Computed values

PET-OMat-S+D3(BJ) (machine-learned potential) gives GaSb a hardness (Vickers, empirical estimate) of 4.643 GPa, a longitudinal acoustic velocity (polycrystalline average) of 4.029 km/s, a transverse elastic wave velocity in the polycrystal of 2.360 km/s and a Debye temperature ΘD from the average sound velocity of 254.1 K. In the lab, it shows a Knoop hardness of 4.48 GPa (sphalerite, varies by 0.27 GPa with indenter orientation), a longitudinal speed of sound of 4.26 km/s (298 K), a transverse speed of sound of 2.52 km/s and a Debye temperature of 265 K. SevenNet-l3i5 (machine-learned potential) gives Ge a hardness (Vickers, empirical estimate) of 4.042 GPa, a longitudinal acoustic velocity (polycrystalline average) of 4.350 km/s, a transverse elastic wave velocity in the polycrystal of 2.297 km/s and a Debye temperature ΘD from the average sound velocity of 265.9 K. As measured, it has a Vickers hardness of 7.5 GPa (single crystal, 300 K), a longitudinal speed of sound of 5.41 km/s, a transverse speed of sound of 3.207 km/s (cubic, 0 K) and a Debye temperature of 373 K (calorimetric).